{"compound": "In2SbSe", "space_group": "No. 12", "method": "HSE12s+SOC", "DOS within ~0.4 eV of E_F [states/eV per atom]": 0.268}
{"compound": "(100)-oriented GeHfMo surface", "space_group": "No. 62", "system": "thickness t = 3.5 Å", "method": "HSE12s", "calculated E_gap [eV]": 0.00}
{"compound": "SnMoO4", "space_group": "I41md", "system": "W substituting for Mo, 1 in 4", "method": "PBEsol", "remark": "not the ground state", "DOS within ~0.4 eV of E_F [states/eV per atom]": 0.316, "spin polarization around the Fermi energy [%]": 20.27, "total spin moment per cell [μB]": 6.727, "maximum spin magnetic moment on a single atom [μB]": 1.316}
{"compound": "Al5As2In3P6", "space_group": "No. 6", "system": "Hf substituting for In (site 2 of 3), 1 out of 6", "method": "GAM", "ΔE_sub [eV]": 1.02}
{"compound": "(100)-oriented AuCsS surface", "space_group": "No. 63", "system": "thickness t = 10.4 Å", "method": "r²SCAN", "conduction band minimum below the vacuum level [eV]": 1.86}
{"compound": "AlInN3Sc", "space_group": "No. 10", "system": "Pb substituting for Al, 1 out of 4", "method": "PBEsol", "ΔE_sub [eV]": 4.76}
{"compound": "CuSe2", "space_group": "P63/mmc", "system": "(0001) surface, 9.7 Å film", "method": "r²SCAN", "vacuum work function [eV]": 6.29}
{"compound": "L12 TiIr3", "space_group": "Pm-3m", "system": "(111) surface, 11.1 Å film", "method": "OFR2", "surface formation energy [J/m^2]": 2.74}
{"compound": "HfTiSe2Te2", "space_group": "Cm", "method": "rVV10", "DOS within ~0.2 eV of E_F [states/eV per atom]": 0.297}
{"compound": "scheelite-type BaMoO4", "space_group": "I41/a", "system": "Mg substituting for Mo, 1 in 4", "method": "PBEsol+U", "remark": "doubtful: the result may owe much to the strain of another method's geometry", "total spin moment per cell [μB]": 2, "maximum spin magnetic moment on a single atom [μB]": 0.426}
{"compound": "CSiTi3", "space_group": "No. 63", "system": "Zr substituting for Ti (14-fold site), 1 out of 18", "method": "PBEsol", "lattice constant a [angstrom]": 3.133, "unit-cell parameter b [angstrom]": 10.35, "c [angstrom]": 8.281, "average distance from the impurity site to the 2 nearest atoms [angstrom]": 2.210, "atomic volume change ΔΩ/Ω_0 [%]": 1.479}
{"compound": "(11-20)-oriented AlCZr2 surface", "space_group": "No. 166", "system": "thickness t = 8.2 Å", "method": "r2SCAN+SOC", "vacuum work function [eV]": 3.01}